DFT results

C on S's site in free-standing monolayer PdS2 (pentagonal)
functional: rev-vdW-DF2
most stable charge with Fermi level in mid gap: 0.00 e

free-standing 2H-MoSe2 monolayer with Ni at the Se site
functional: HSE06
most stable charge with Fermi level in mid gap: 0.00 e
highest stable charge: 1 e
lowest stable charge: -1 e